First-principles data

r²SCAN gives the (100) surface of Co3Cu4 (I4mm) (6.2 Å film) an electronic density of states near the Fermi level (within about 0.2 eV) of 0.588 states/eV per atom, a spin polarisation near the Fermi level of -50.43 % and a maximum local spin moment of 2.080 μB.
HSEsol predicts that the (111) surface of L12 PtNi3 (Pm-3m) (4.2 Å film) has an electronic density of states near the Fermi level (within about 0.2 eV) of 0.420 states/eV per atom, a spin polarisation near the Fermi level of -33.75 % and a maximum local spin moment of 1.255 μB.
HISS predicts that LaPdSn₂ (100) (No. 63) (6.7-Å-thick slab) has an electronic density of states near the Fermi level (within about 0.2 eV) of 0.613 states/eV per atom.
WC gives HoAu₂In (No. 225) an electronic density of states near the Fermi level (within about 0.2 eV) of 2.050 states/eV per atom, an average vF of 2.083 10⁵ m/s, a spin polarisation near the Fermi level of -76.60 % and a maximum local spin moment of 3.561 μB.
r²SCAN+D3(BJ) predicts that V₂MoSe₆ (No. 12) (remark: doubtful) has an electronic density of states near the Fermi level (within about 0.2 eV) of 0.314 states/eV per atom.
N12 predicts that Ir₅Pt (110) (No. 123) (5.8-Å-thick slab) has an electronic density of states near the Fermi level (within about 0.2 eV) of 1.412 states/eV per atom.
PBEsol predicts that the (001) surface of Cr2Rh3Pt4 (C2/m) (22.9 Å film) (remark: not the ground state) has an electronic density of states near the Fermi level (within about 0.2 eV) of 1.345 states/eV per atom, a spin polarisation near the Fermi level of 16.42 % and a maximum local spin moment of 2.042 μB.
HSE06 predicts that CuGaAl (100) (No. 129) (16.3-Å-thick slab) has an electronic density of states near the Fermi level (within about 0.2 eV) of 0.288 states/eV per atom.
PBEsol predicts that FePt₂Ni₆ (No. 12) has an electronic density of states near the Fermi level (within about 0.2 eV) of 1.186 states/eV per atom, a spin polarisation near the Fermi level of -52.04 %, an isotropic shear modulus μ (Hill approximation) of 95.01 GPa, an E_Hill of 251.3 GPa, a maximum local spin moment of 2.864 μB and a νH of 0.323.
PBEsol gives TiMoN (No. 109) an electronic density of states near the Fermi level (within about 0.2 eV) of 0.834 states/eV per atom.
HSE06 predicts that Zr₃Co₂Ga₄ (No. 12) has an electronic density of states near the Fermi level (within about 0.2 eV) of 0.463 states/eV per atom.
HSE06 predicts that BaAuIn₂Ge (100) (No. 107) (4.7-Å-thick slab) has an electronic density of states near the Fermi level (within about 0.2 eV) of 0.427 states/eV per atom.
HSE06 gives YRuSn₂ (No. 63) an electronic density of states near the Fermi level (within about 0.2 eV) of 0.307 states/eV per atom.
WC gives MgRh₂Al (110) (No. 123) (8.5-Å-thick slab) an electronic density of states near the Fermi level (within about 0.2 eV) of 0.541 states/eV per atom.
r²SCAN predicts that Zr₃TiAs₄ (112̄0) (No. 156) (9.3-Å-thick slab) has an electronic density of states near the Fermi level (within about 0.2 eV) of 0.571 states/eV per atom.
r²SCAN predicts that the (100) surface of Pd8Au3 (C2/m) (8.5 Å film) has an electronic density of states near the Fermi level (within about 0.2 eV) of 1.375 states/eV per atom.
LDA gives Y₅GeTe₄ (001) (No. 87) (9.0-Å-thick slab) an electronic density of states near the Fermi level (within about 0.2 eV) of 0.456 states/eV per atom.
r²SCAN+rVV10 predicts that Sc₂NiAs (010) (No. 38) (7.3-Å-thick slab) has an electronic density of states near the Fermi level (within about 0.2 eV) of 0.593 states/eV per atom.
TASK gives Mg₃Pt₇ (100) (No. 12) (20.8-Å-thick slab) an electronic density of states near the Fermi level (within about 0.2 eV) of 0.541 states/eV per atom.
HSEsol predicts that Ta₂NbW₃Mo₆ (001) (No. 71) (6.7-Å-thick slab) has an electronic density of states near the Fermi level (within about 0.2 eV) of 0.816 states/eV per atom.
PBEsol predicts that RuInO₄ (001) (No. 13) (7.8-Å-thick slab) (remark: not the ground state) has an electronic density of states near the Fermi level (within about 0.2 eV) of 0.332 states/eV per atom, a spin polarisation near the Fermi level of -60.95 % and a maximum local spin moment of 1.268 μB.
HSE12s+SOC gives the (311) surface of Te (Pm-3m) (10.5 Å film) an electronic density of states near the Fermi level (within about 0.2 eV) of 0.412 states/eV per atom.
LDA gives the (112̄0) surface of Ba₂N (dibarium nitride) (No. 166) (7.9-Å-thick slab) an electronic density of states near the Fermi level (within about 0.2 eV) of 0.374 states/eV per atom.
LDA predicts that YSc₄ (110) (No. 139) (9.3-Å-thick slab) has an electronic density of states near the Fermi level (within about 0.2 eV) of 2.577 states/eV per atom.